Calculated properties

formula  space group  system  theory  remark  result
ceria (cerium dioxide)  -  Au interstitial (Au_i)  r2SCAN with HSE06 band edges  a lower state may be missing  ZPL of the conduction-band-to-defect transition (initial charge state +3) 1.94 eV
zincblende zinc telluride  -  vanadium replacing Zn  r2SCAN+rVV10 with HSE06 band edges  this method missed its lab check on levels  ZPL of the conduction-band-to-defect transition (initial charge state +1) 1.51 eV; reorganization energy for electron capture by the q = +1 defect 0.22 eV; mean phonon energy Eph for capture of an electron by the +1 charge state 17 meV; lower limit of the Huang-Rhys parameter for electron capture at q = +1 13.0; classical energy barrier to non-radiative electron capture by the defect in charge state +1 1.86 eV; emission bandwidth at 300 K for electron capture by a center of charge +1 0.26 eV
rutile TiO2  P42/mnm  Re on Ti's site  r2SCAN with HSE06 band edges  -  0–0 transition energy for hole capture starting from charge state +2 1.92 eV; lattice relaxation energy for hole capture by the +2 charge state 0.84 eV; average phonon energy for hole capture in charge state +2 76 meV; Huang–Rhys factor S (lower bound, hole capture, q = +2) 11.1; ΔEb (classical, nonradiative hole capture, q = +2) 0.34 eV; PL FWHM (300 K, hole capture, initial charge +2) 0.63 eV
monoclinic ordered Sc0.125Al0.875N  Cm, monoclinic  Pb replacing Al (PbAl), ordered alloy, Wyckoff position 2a, coordinated by 4 N at an average distance of 1.91 Å  HSE  a charge may not be stable; this method missed its lab check on levels  0–0 transition energy for hole capture starting from charge state 0 3.15 eV; lattice relaxation energy for hole capture by the 0 charge state 0.90 eV; average phonon energy for hole capture in charge state 0 65 meV; Huang–Rhys factor S (lower bound, hole capture, q = 0) 13.9; ΔEb (classical, nonradiative hole capture, q = 0) 1.40 eV; vertical emission energy for radiative hole capture by the 0 state 2.25 eV
Pb2ZrTiO6  R3m  Pd on Pb's site, on the 3a site with 9 O neighbours at a mean 2.77 Å  DD-RSH-CAM  a lower state may be missing  0–0 transition energy for hole capture starting from charge state -1 2.55 eV; lattice relaxation energy for hole capture by the -1 charge state 1.54 eV; average phonon energy for hole capture in charge state -1 53 meV; ΔEb (classical, nonradiative hole capture, q = -1) 0.17 eV; vertical emission energy for radiative hole capture by the -1 state 1.02 eV; PL FWHM (300 K, hole capture, initial charge -1) 0.76 eV
hexagonal lanthana  -  Co replacing La (CoLa)  HSE  this method missed its lab check on levels  ZPL of the conduction-band-to-defect transition (initial charge state 0) 3.14 eV; reorganization energy for electron capture by the q = 0 defect 1.23 eV; mean phonon energy Eph for capture of an electron by the 0 charge state 69 meV; lower limit of the Huang-Rhys parameter for electron capture at q = 0 18.0; classical energy barrier to non-radiative electron capture by the defect in charge state 0 0.73 eV; PL band maximum ħω_max for radiative capture of a CBM electron in charge state 0 1.90 eV
ferroelectric SrBi₂Ta₂O₉  -  Ir at the Bi position  HSE  -  ZPL of the conduction-band-to-defect transition (initial charge state +1) 1.92 eV; reorganization energy for electron capture by the q = +1 defect 0.85 eV; mean phonon energy Eph for capture of an electron by the +1 charge state 72 meV; lower limit of the Huang-Rhys parameter for electron capture at q = +1 11.8; classical energy barrier to non-radiative electron capture by the defect in charge state +1 0.33 eV; PL band maximum ħω_max for radiative capture of a CBM electron in charge state +1 1.07 eV
BiSbTe3  P2/m  Re on Bi's site, an ordered alloy  r2SCAN+rVV10 with HSE06 band edges  an unsure finite-size correction; a charge may not be stable; this method missed its lab check on levels  0–0 transition energy for hole capture starting from charge state 0 0.44 eV; lattice relaxation energy for hole capture by the 0 charge state 0.08 eV; PL FWHM (300 K, hole capture, initial charge 0) 0.15 eV
luzonite-type Ga0.75Al0.25As  -  W replacing Ga (WGa), ordered alloy  r2SCAN with HSE06 band edges  -  0–0 transition energy for hole capture starting from charge state 0 0.98 eV; lattice relaxation energy for hole capture by the 0 charge state 0.06 eV; PL FWHM (300 K, hole capture, initial charge 0) 0.13 eV
2H-molybdenum diselenide  -  Cu replacing Mo (CuMo)  HSE  this method missed its lab check on levels  ZPL of the conduction-band-to-defect transition (initial charge state 0) 0.94 eV; reorganization energy for electron capture by the q = 0 defect 0.07 eV; PL band maximum ħω_max for radiative capture of a CBM electron in charge state 0 0.87 eV; emission bandwidth at 300 K for electron capture by a center of charge 0 0.14 eV
MgZnO2  Pmc21  Cr on Zn's site, an ordered alloy  r2SCAN with HSE06 band edges  an unsure finite-size correction; this method missed its lab check on levels  0–0 transition energy for hole capture starting from charge state +1 1.97 eV; lattice relaxation energy for hole capture by the +1 charge state 1.21 eV; average phonon energy for hole capture in charge state +1 68 meV; Huang–Rhys factor S (lower bound, hole capture, q = +1) 17.9; ΔEb (classical, nonradiative hole capture, q = +1) 0.12 eV; PL FWHM (300 K, hole capture, initial charge +1) 0.73 eV
3R-molybdenum disulphide  R3m, rhombohedral  Br replacing S (BrS), substitutional site 3a, coordination number 3 with Mo ligands, mean bond length at the site 2.40 Å  r2SCAN+rVV10 with HSE06 band edges  this method missed its lab check on levels  0–0 transition energy for hole capture starting from charge state 0 0.97 eV; lattice relaxation energy for hole capture by the 0 charge state 0.08 eV; PL FWHM (300 K, hole capture, initial charge 0) 0.15 eV
ordered inverse spinel zinc orthostannate  P4_122, tetragonal  Co replacing Sn (CoSn)  DD-RSH-CAM  this method missed its lab check on levels  ZPL of the conduction-band-to-defect transition (initial charge state 0) 2.75 eV; reorganization energy for electron capture by the q = 0 defect 1.50 eV; mean phonon energy Eph for capture of an electron by the 0 charge state 45 meV; lower limit of the Huang-Rhys parameter for electron capture at q = 0 33.6; classical energy barrier to non-radiative electron capture by the defect in charge state 0 0.26 eV; PL band maximum ħω_max for radiative capture of a CBM electron in charge state 0 1.25 eV
cubic ordered In0.25Al0.75P  P-43m, cubic  vanadium replacing Al, ordered alloy  HSE  this method missed its lab check on levels  0–0 transition energy for hole capture starting from charge state -1 1.81 eV; lattice relaxation energy for hole capture by the -1 charge state 0.18 eV; average phonon energy for hole capture in charge state -1 41 meV; Huang–Rhys factor S (lower bound, hole capture, q = -1) 4.4; ΔEb (classical, nonradiative hole capture, q = -1) 3.70 eV; vertical emission energy for radiative hole capture by the -1 state 1.63 eV
MgAl2O4 spinel  Fd-3m  Pd on Mg's site  r2SCAN with HSE06 band edges  -  0–0 transition energy for hole capture starting from charge state -1 4.39 eV; lattice relaxation energy for hole capture by the -1 charge state 1.08 eV; average phonon energy for hole capture in charge state -1 75 meV; Huang–Rhys factor S (lower bound, hole capture, q = -1) 14.4; ΔEb (classical, nonradiative hole capture, q = -1) 2.53 eV; PL FWHM (300 K, hole capture, initial charge -1) 0.71 eV
cubic CaF2 (calcium fluoride)  Fm-3m, cubic  Cr interstitial (Cr_i)  HSE  a lower state may be missing; this method missed its lab check on levels  0–0 transition energy for hole capture starting from charge state +1 5.93 eV; lattice relaxation energy for hole capture by the +1 charge state 2.23 eV; average phonon energy for hole capture in charge state +1 45 meV; Huang–Rhys factor S (lower bound, hole capture, q = +1) 49.3; ΔEb (classical, nonradiative hole capture, q = +1) 1.53 eV; vertical emission energy for radiative hole capture by the +1 state 3.70 eV